A neutral vacant Ag site (Vac_Ag) in Mo5Ag2 (space group I4/mmm, no. 139) (35-atom cell, Ag-rich) was studied in r²SCAN+D3(BJ)+SOC (remark: doubtful: it includes the strain energy of another functional's geometry), where its E_form equals 0.85 eV.

Within r²SCAN+rVV10, a neutral Si vacancy in Na2MnSiSe4 (space group P-4) (32-atom cell, from the pure elements) (remark: doubtful: it includes the strain energy of another functional's geometry) is found to have an E_form of 4.43 eV.

A neutral Nb vacancy (site 1 of 2) in Ta2Nb4C3N3 (space group P-3m1) (48-atom cell, from the pure elements) was studied in SG4 (remark: doubtful: it includes the strain energy of another functional's geometry), where its E_form equals 3.35 eV.

A neutral vacant N site (Vac_N) (site 3 of 6) in ordered YSc1.5Al0.5N3 (space group Pm, no. 6) (24-atom cell, from the pure elements) was studied in DFT-HSE06 (remark: doubtful: it includes the strain energy of another functional's geometry), where its E_form equals 3.68 eV.

Within DFT-r2SCAN, a neutral vacant Zn site (Vac_Zn) in Ag4Zn3 (space group Cmmm, no. 65) (28-atom cell, Zn-rich) (remark: doubtful) is found to have an E_form of 0.47 eV.

A neutral vacant Ru site (Vac_Ru) in RuCu2Al3 (space group P4/mmm, no. 123) (24-atom cell, from the pure elements) was studied in PET-MAD-S 1.6 (machine-learned potential), where its E_form equals 1.94 eV.

Within PET-OMAD-S (machine-learned potential), a neutral vacant Si site (Vac_Si) (site 1 of 3) in Ca2TaPt3Si4 (space group P-4m2, no. 115) (40-atom cell, from the pure elements) is found to have an E_form of 1.50 eV.

A neutral Pb vacancy in PbCd2STe2 (space group P3m1) (24-atom cell, from the pure elements) was studied in PET-OMat-S (machine-learned potential), where its E_form equals 2.09 eV.

A neutral vacant Si site (Vac_Si) (next to 4 Si) in ordered Si0.5Ge0.375Sn0.125 (space group Amm2, no. 38) (32-atom cell, from the pure elements) was studied in r²SCAN+SOC (remark: doubtful: it includes the strain energy of another functional's geometry), where its E_form equals 1.64 eV.

A neutral In interstitial (In_i) in ordered In0.5Ga0.5S0.75Te0.25 (space group Pm, no. 6) (32-atom cell, from the pure elements) was studied in DFT-r2SCAN, where its E_form equals 1.88 eV.

A neutral Se vacancy in C3Se2Cl4 (space group P21/m) (36-atom cell, from the pure elements) was studied in MACE-MPA-0+D3(BJ) (machine-learned potential), where its E_form equals 1.07 eV.

Within r²SCAN+SOC, a neutral vacant Mg site (Vac_Mg) (site 3 of 3) in ordered SrMg2Sn0.5Ge1.5 (space group P-4m2, no. 115) (30-atom cell, from the pure elements) is found to have an E_form of 0.61 eV.